Calculated properties

Calculations on rhombohedral Ca2Al3C4 [R-3m, No. 166] with r2SCAN yield a calculated electronic band gap of 1.19 eV. With PBEsol, we obtain for cubic In8AsO8 [Fm-3m, No. 225] a calculated electronic band gap of 0.00 eV. With r2SCAN+rVV10, we obtain for monoclinic InAsSe3 [C2/m, No. 12] a bulk elastic modulus of 30 GPa. With r2SCAN+rVV10, we obtain for Ba9Cd4Sb8Te [Pbam] a bulk elastic modulus of 33 GPa. Calculations on monoclinic Lu5Zr2TiN8 [C2/m, No. 12] with r2SCAN yield a transparency bandwidth above the lowest plasmon energy of 0.00 eV, a spectral bandwidth of optical hyperbolicity of 0.00 eV, a metric chroma (C*) of 21, a perceptual lightness L* of 42, a redness (a*) of 7 and a b* (yellowness/blueness) of -20. With r2SCAN, we obtain for the (100) surface of In2GaAlP4 [I-42m] a surface energy γ of 0.97 J/m². Calculations on rhombohedral WMo3Te8 [R3m, No. 160] with r2SCAN+rVV10 yield a calculated density of 7.99 g/cc, an energy relative to competing phases of 11 meV/atom and a crystal binding energy relative to isolated atoms of 4.12 eV/atom. With strained cells' stresses (r2SCAN), we obtain for InAl3Sb4 [I-42m] (temperature: 600, bands: hse06, carriers: electrons, doping: 19) a longitudinal elastic constant c_l (input to AMSET) of 92 GPa.